According to G₀W₀@r2SCAN, with the vacuum from r2SCAN, the (11-3) surface of Dy11Y5O24 (space group P1) (remark: 4f levels left out) has an electron affinity by G0W0 at the most stable face of 1.37 eV and an ionisation energy by G0W0 at the most stable face of 7.49 eV. According to G₀W₀@r2SCAN, with the vacuum from r2SCAN, a (010)-oriented surface of CaTi₂O₅ (calcium titanium oxide) (space group #59) (remark: about 1.5 eV less on a face of like energy) has an electron affinity by G0W0 at the most stable face of 2.87 eV and an ionisation energy by G0W0 at the most stable face of 8.41 eV. According to G₀W₀@r2SCAN, with the vacuum from r2SCAN, a (112̄0)-oriented surface of Y₃ScO₆ (yttrium scandium oxide) (space group #146) (remark: a learned potential puts a cut that couldn't be used 0.20 J/m² lower) has an electron affinity by G0W0 at the most stable face of 0.84 eV and an ionisation energy by G0W0 at the most stable face of 7.66 eV. According to band alignment in G0W0 (on r2SCAN's bands), a (0001)-oriented surface of PtSb₂(PO₄)₂(P₂O₇)₂ (space group #148) has an electron affinity by G0W0 at the most stable face of 8.20 eV.